formula  space group  method  remark  mixing energy relative to GaN and GaP in the Fm-3m structure [meV atom⁻¹]
Ga₈NP₇  Fm-3m  MACE-MPA-0 (machine-learned potential)  doubtful: the cell and its end members may not have kept one structure  90.86